DFT results

DFT (r2SCAN) run on (311)-oriented MgCu2-type HfMo2 surface, terminated by half a plane of Mo over Hf finished: mean in-plane tensile surface stress = 2.8 N/m